Simulation summary

wurtzite-stannite Ag2HgSnSe4, Nd at the Hg position, at the defect's most favorable μ limit; r²SCAN+rVV10 with HSE06 band edges; formation energy with Fermi level at valence band top (charge +1): 0.62 eV; formation energy with Fermi level at valence band top (charge 0): 1.05 eV
holmium aluminum borate (space group R32, rhombohedral), Si at the Al position, at the defect's most favorable μ limit; r²SCAN with HSE06 band edges; formation energy with Fermi level at valence band top (charge +1): -2.98 eV; formation energy with Fermi level at valence band top (charge 0): 3.33 eV; formation energy with Fermi level at valence band top (charge -1): 9.94 eV